Calculated properties

When TaAuAl (P-62m) is calculated with PBEsol, the bulk modulus is 180 GPa.

When ScRhH6 (R-3m) is calculated with PBEsol, the bulk modulus is 94 GPa.

We ran r²SCAN on Sc2YN3 (P-3m1) and found that its bulk modulus is 194 GPa.

When Sc2ZrN2 (R-3m) is calculated with PBEsol, the bulk modulus is 139 GPa.